Crystal & Space group & System & Functional & Remark & Result \\
\hline
Zn$_{x}$Cr$_{1-x}$O (x = 0.75) & P6$_{3}$/mmc & random-alloy phase & r2SCAN meta-GGA & - & ⟨d$_{NN}$(Zn–O)⟩ 2.08 Å; ⟨d$_{NN}$(Cr–O)⟩ 2.10 Å \\
calcium pyrovanadate (Ca$_{2}$V$_{2}$O$_{7}$) & P$\bar{1}$ & migration of the Ca vacancy, ion charge: 2, path: the easiest & r2SCAN on a learned potential's paths & - & E$_{m}$ 1.27 eV \\
alpha-PbO2-type germanium oxide & - & Ge-site vacancy & r2SCAN with HSE06 band edges & further charges may be stable & zero-phonon transition energy for hole capture by the q = -2 defect 2.13 eV; Franck–Condon shift for hole capture at charge -2 0.60 eV; mean phonon energy ħω for hole capture at q = -2 56 meV; lower-bound estimate of the Huang–Rhys parameter S for hole trapping in charge state -2 10.7; crossing-point barrier for nonradiative multiphonon hole capture by the center in charge state -2 0.98 eV; peak emission energy E$_{em}$ for hole capture at charge -2 (if radiative) 1.53 eV \\
La$_{3}$Au$_{3}$Bi$_{4}$ & I$\bar{4}$3d & self-localized electron & r2SCAN+rVV10 & no self-trapped carrier was found & energy gain upon self-trapping 0.00 eV \\
Ca$_{5}$As$_{3}$(0001) slab & P6$_{3}$/mcm & Ca$_{3}$As$_{3}$-terminated, with 2 Ca beneath & r2SCAN+rVV10 & - & workfunction 3.17 eV \\
PNF$_{2}$ & Cmc2$_{1}$ & F-site vacancy, in the growth regime where the defect forms most readily & r2SCAN+rVV10 with HSE06 band edges & further charges may be stable & defect formation energy at mid-gap 1.82 eV \\
Rb4Mg3H10 & Cmce & H vacancy, site 8f at 0 0.24 0.36, in equilibrium with the phases into which the crystal would decompose & r2SCAN with HSE06 band edges & - & formation energy at the VBM for charge state +1 -2.02 eV; formation energy at the VBM for charge state 0 0.69 eV; formation energy at the VBM for charge state -1 4.60 eV \\
PbUO4 & Pbcm & F on O's site, site 8e at 0.3 0.09 0.58 & r2SCAN with HSE06 band edges & - & zero-phonon transition energy for hole capture by the q = 0 defect 1.63 eV; Franck–Condon shift for hole capture at charge 0 0.82 eV; mean phonon energy ħω for hole capture at q = 0 76 meV; lower-bound estimate of the Huang–Rhys parameter S for hole trapping in charge state 0 10.7; crossing-point barrier for nonradiative multiphonon hole capture by the center in charge state 0 0.20 eV; peak emission energy E$_{em}$ for hole capture at charge 0 (if radiative) 0.81 eV \\
CoSO4 & Cmcm & (001) surface, ending in half a plane of Co over O & r2SCAN+U & - & Co magnetic moment (topmost sites, within atomic spheres) 2.49 Bohr magnetons \\
Zn$_{2}$GaO$_{2}$N & Cmc2$_{1}$ & Si replacing Ga, host decomposition products as atomic reservoirs & r2SCAN with HSE06 band edges & - & formation energy at the VBM for charge state +1 -2.11 eV; formation energy at the VBM for charge state 0 0.50 eV \\
BiTeO4 & C2 & neutral Bi vacancy, site 4c at 0.23 0.51 0.1, Bi-rich & r2SCAN meta-GGA & - & defect formation energy (no ionic relaxation) 8.35 eV; Δμ$_{tot}$ 1 Bohr magnetons \\
Ca$_{5}$Pd$_{2}$Au(001) slab & I4/mcm & terminated by half a layer of Au, with 2 Ca beneath & r2SCAN meta-GGA & - & out-of-plane displacement of outer gold atoms (positive away from the slab centre) -0.67 Å \\
wurtzite gallium mononitride & - & Ga-site vacancy paired with C replacing N & r2SCAN meta-GGA & C_N–v_Ga(+2) can rearrange into a lower defect; C_N–v_Ga can rearrange into a lower defect & metastable trap level E$_{t}$ − E$_{v}$ (3+/2+) -0.19 eV; metastable trap level E$_{t}$ − E$_{v}$ (2+/+) 1.27 eV \\
hexagonal lanthanum(III) oxide & P$\bar{3}$m1 & Sr replacing La paired with N replacing O & PBE0 & N_O(+4) may not be converged & complex binding energy (N$_\text{O}^{4+}$ + Sr$_\text{La}^{-}$ → (N$_\text{O}$-Sr$_\text{La}$)$^{3+}$, energy cost of separating the pair) 0.85 eV \\
sphalerite-type cadmium(II) selenide & - & migration of the Cd vacancy, ion charge: 2, path: the easiest & HSE06 on a learned potential's paths & - & E$_{m}$ 0.96 eV \\
Y$_{3}$IrO$_{6}$(21$\bar{3}$4) slab & R$\bar{3}$ & YO$_{2}$-terminated, with YIrO$_{2}$ beneath, from the bulk band edges & r2SCAN meta-GGA & - & EA 1.13 eV \\